First-principles data

| Crystal | Space group | System | Method | Remark | Result |
|---|---|---|---|---|---|
| AlN (aluminum nitride) | - | silicon-on-nitrogen substitution, charge +1, 2 unpaired electrons, no free-carrier scattering, averaged over directions | r2SCAN + T-matrix and Boltzmann transport | this method missed its lab check on dopants that give free carriers; the defect's scattering is probably a little low; leaves out scattering by the defect's spin or reorientation; rough, as it's largely extrapolated to long waves | κ_ph (T = 300 K, n_def = 1 × 10²¹ cm⁻³) 24.9 W m⁻¹ K⁻¹ |
| AuAl2 (purple gold) | Fm-3m | beryllium diffusion by exchange with a vacancy, on Al's site, paired with a vacancy of Al | r²SCAN | - | Bader charge on Be in the most stable configuration 1.49 e; m_Be, lowest-energy state 0 Bohr magnetons; relaxation volume in the lowest-energy state -7.4 Å3; d_min(Be-Au) in the lowest-energy configuration 2.48 angstrom; d_min(Be-Al) in the lowest-energy configuration 2.84 angstrom |